At the r2SCAN ΔSCF on r2SCAN+rVV10 geometries level, a surface W atom (bonded to 10 W, and to C and Ru of the adsorbate; 0.1 Å above the adsorbate-free surface's top heavy atom) beside the adsorbed product of the step Ru(dmbd)(CO)3 → Ru(dmbd)(CO)2* + CO* (dmbd = 2,3-dimethylbutadiene) on pristine tungsten (110) substrate (0.88 nm⁻² coverage) (remark: its lab check passed, but had no case like this; the product may have lower forms) shows a W 4f7/2 core-level binding energy relative to EF (calibrated against one experimental peak) of 31.25 eV, a ΔBE(W 4f7/2) vs. the substrate peak of -0.14 eV, an initial-state contribution to the W 4f7/2 core-level shift relative to the substrate peak of -0.10 eV and a core-hole screening contribution to the W 4f7/2 BE shift relative to the substrate signal of -0.04 eV.